Formula  Symmetry  Functional  Remark  Formation energy per atom [eV per atom]
orthorhombic CaFe2OS2  Pmmn  LDA  doubtful: it includes the strain energy of another functional's geometry  -1.29
rhombohedral Co13Fe4GdSm  R3m  PBE+U  -  -0.08